Computed values

orthorhombic ZrLa$_{2}$O$_{5}$ (space group Cmcm), neutral La-site vacancy, 32-site supercell by DFT-HSE06 (remark: doubtful) -> calculated largest gap near E$_{F}$ 2.542 eV
tetragonal Cu$_{2}$Pt(001) slab (space group I4$_{1}$/amd), 16.7 Å slab by optB88-vdW -> work function Φ 5.27 eV
monoclinic Zn$_{2}$Be$_{2}$TeS$_{3}$ (space group Cm) by DFT-PBEsol -> formation energy per atom -0.75 eV/atom
orthorhombic SnMgPAs (space group I2$_{1}$2$_{1}$2$_{1}$), substitutional Ge on the As site, substituted fraction x = 1/8 by DFT-HSE06 -> calculated gap between the highest occupied and lowest unoccupied levels 0.604 eV, total spin moment m$_{s}$ of the cell 1 μ_B, highest spin magnetic moment among all atomic sites 0.347 μ_B
tetragonal Cu$_{2}$BeBr$_{4}$(100) slab (space group I$\bar{4}$2m), 5.6 Å slab by DFT-HSE06 -> calculated electronic band gap 4.13 eV
ScAg2InO4 (space group P-3m1) by DFT-r2SCAN -> CBM effective mass 0.40 m_0
Ca2Ir4ZnGa3 (space group P-4m2), neutral H interstitial, 40-atom cell, from the pure elements by DFT-r2SCAN -> defect formation energy -0.12 eV
monoclinic Sb$_{2}$STe$_{2}$ (space group P2/m), 2D slab, 3-layer-thick film by rVV10 -> ionization potential (IP) 5.07 eV
monoclinic LaBa$_{5}$O$_{6}$ (space group C2/m), neutral interstitial He, 36-site supercell by BEEF-vdW -> average DOS within approximately ±0.4 eV of the Fermi level 0.203 states/eV per atom
monoclinic CuAsO$_{4}$ (space group C2/c) by DFT-HSE06 -> calculated largest gap near E$_{F}$ 2.821 eV, calculated gap between the highest occupied and lowest unoccupied levels 2.731 eV
hexagonal SnCuZr (space group P$\bar{6}$m2) by DFT-PBEsol -> atomic volume 18.4 A^3/atom
TiZr$_{2}$S$_{6}$, 2D slab by HISS -> calculated largest gap near E$_{F}$ 2.074 eV, calculated gap between the highest occupied and lowest unoccupied levels 2.074 eV